Calculated properties

HSE06-D3(BJ)//r2SCAN+rVV10 gives HfCl4 adsorbed on a full inhibitor layer of butyl(dimethylamino)dimethylsilane (bound by SiMe2(nBu)(NMe2) + H* → SiC6H15* + C2H7N; 2.1 per nm²), less one molecule per cell, on amorphous SiO<sub>2</sub> with 4.1 OH per 100 Å² of surface (surface cell area 1.45 nm²) (remark: not checked against measurements; one patch of a glass that a learned potential made; the slab has a lower form) an adsorption energy of the intact molecule, negative when bound of -1.06 eV.